First-principles data

Q: What does r²SCAN give for Tl₂Cu₂NpS₄ (space group C2/m, #12)?
A: The one-dimensional rms displacement of Tl atoms at 298 K is 0.170 Å, the one-dimensional rms displacement of Cu atoms at 298 K is 0.128 Å, the one-dimensional rms displacement of Np atoms at 298 K is 0.090 Å and the one-dimensional rms displacement of S atoms at 298 K is 0.107 Å.

Q: What does r2SCAN+U give for BaLaMnNbO6 (space group P1)?
A: The one-dimensional rms displacement of Ba atoms at 298 K is 0.079 Å, the one-dimensional rms displacement of La atoms at 298 K is 0.086 Å, the one-dimensional rms displacement of Mn atoms at 298 K is 0.075 Å, the one-dimensional rms displacement of Nb atoms at 298 K is 0.063 Å and the one-dimensional rms displacement of O atoms at 298 K is 0.096 Å.

Task: estimate the r²SCAN result for Ba₂ZnIrO₆ (space group Fm3̄m, #225).
Answer: one-dimensional rms displacement of Ba atoms at 298 K 0.075 Å, one-dimensional rms displacement of Zn atoms at 298 K 0.079 Å, one-dimensional rms displacement of Ir atoms at 298 K 0.054 Å and one-dimensional rms displacement of O atoms at 298 K 0.088 Å

Task: estimate the r2SCAN+U result for K2LiMnO4 (space group C2/m).
Answer: one-dimensional rms displacement of K atoms at 298 K 0.132 Å, one-dimensional rms displacement of Li atoms at 298 K 0.121 Å, one-dimensional rms displacement of Mn atoms at 298 K 0.090 Å and one-dimensional rms displacement of O atoms at 298 K 0.128 Å

Q: What does r²SCAN give for MnGaB (space group Cmmm, #65)?
A: The one-dimensional rms displacement of Mn atoms at 298 K is 0.062 Å, the one-dimensional rms displacement of Ga atoms at 298 K is 0.087 Å and the one-dimensional rms displacement of B atoms at 298 K is 0.069 Å.

Task: estimate the r²SCAN result for BaCaP₄O₁₂ (space group P2₁/c, #14).
Answer: one-dimensional rms displacement of Ba atoms at 298 K 0.100 Å, one-dimensional rms displacement of Ca atoms at 298 K 0.095 Å, one-dimensional rms displacement of P atoms at 298 K 0.089 Å and one-dimensional rms displacement of O atoms at 298 K 0.118 Å

Task: estimate the r2SCAN+rVV10 result for Ba2CaBi2 (space group Cmc21).
Answer: one-dimensional rms displacement of Ba atoms at 298 K 0.139 Å, one-dimensional rms displacement of Ca atoms at 298 K 0.126 Å and one-dimensional rms displacement of Bi atoms at 298 K 0.129 Å

Q: What does r2SCAN+rVV10 give for selenium(IV) oxide (SeO₂) (space group P4₂/mbc, #135)?
A: The one-dimensional rms displacement of Se atoms at 298 K is 0.112 Å and the one-dimensional rms displacement of O atoms at 298 K is 0.137 Å.

Task: estimate the r²SCAN result for Cs₄CaMg₃F₁₂ (space group R3̄m, #166).
Answer: one-dimensional rms displacement of Cs atoms at 298 K 0.117 Å, one-dimensional rms displacement of Ca atoms at 298 K 0.086 Å, one-dimensional rms displacement of Mg atoms at 298 K 0.091 Å and one-dimensional rms displacement of F atoms at 298 K 0.117 Å

Q: What does r²SCAN give for HfTi₂N (space group Cmmm, #65)?
A: The one-dimensional rms displacement of Hf atoms at 298 K is 0.061 Å, the one-dimensional rms displacement of Ti atoms at 298 K is 0.059 Å and the one-dimensional rms displacement of N atoms at 298 K is 0.065 Å.

Q: What does r²SCAN give for M′-samarium orthotantalate?
A: The one-dimensional rms displacement of Sm atoms at 298 K is 0.062 Å, the one-dimensional rms displacement of Ta atoms at 298 K is 0.056 Å and the one-dimensional rms displacement of O atoms at 298 K is 0.077 Å.

Task: estimate the r2SCAN+rVV10 result for Mo2Se3S (space group P3m1).
Answer: one-dimensional rms displacement of Mo atoms at 298 K 0.067 Å, one-dimensional rms displacement of Se atoms at 298 K 0.075 Å and one-dimensional rms displacement of S atoms at 298 K 0.077 Å

Q: What does r²SCAN give for pyrochlore yttrium hafnate?
A: The one-dimensional rms displacement of Y atoms at 298 K is 0.096 Å, the one-dimensional rms displacement of Hf atoms at 298 K is 0.059 Å and the one-dimensional rms displacement of O atoms at 298 K is 0.085 Å.

Q: What does r2SCAN+rVV10 give for Zr₂TiS₆ (space group C2/m, #12)?
A: The one-dimensional rms displacement of Zr atoms at 298 K is 0.102 Å, the one-dimensional rms displacement of Ti atoms at 298 K is 0.140 Å and the one-dimensional rms displacement of S atoms at 298 K is 0.091 Å.

Q: What does r²SCAN give for MgZr₂N (space group R3̄m, #166)?
A: The one-dimensional rms displacement of Mg atoms at 298 K is 0.102 Å, the one-dimensional rms displacement of Zr atoms at 298 K is 0.067 Å and the one-dimensional rms displacement of N atoms at 298 K is 0.074 Å.

Q: What does r²SCAN give for MgTiIn2 (space group P4/mmm)?
A: The one-dimensional rms displacement of Mg atoms at 298 K is 0.095 Å, the one-dimensional rms displacement of Ti atoms at 298 K is 0.085 Å and the one-dimensional rms displacement of In atoms at 298 K is 0.084 Å.